DFT results

According to optB88-vdW//r2SCAN+rVV10, the reaction Hf(OtBu)4 → C16H35HfO4* + H* (by C-H scission; Hf(OtBu)4 = tetrakis(tert-butoxo)hafnium) at a full inhibitor layer of ethanol (bound by EtOH → C2H5O* + ½ H2; 5.7 per nm²), less one molecule per cell, on bare Ru(0001) (1.57 nm² cell) (remark: not checked against measurements; the inhibitors move aside, over an unknown barrier) has an energy change of reaction from isolated reactants to adsorbed products of -0.50 eV.